formula & symmetry & system & theory & calculated band gap [eV] \\
\hline
BaMg3O4 & Cmmm, orthorhombic & - & HSE06 & 3.7 \\
YSO & Cm & Cm order with 82% unlike pairs & HISS & 4.3 \\
WPt2Co & Cmcm, orthorhombic & with the lattice vectors of WRh2Co & r2SCAN & 0.0 \\
MgV2O2F8 & C2/m, monoclinic & ε_biax = -1% in the (001) plane & CAM-B3LYP & 8.9 \\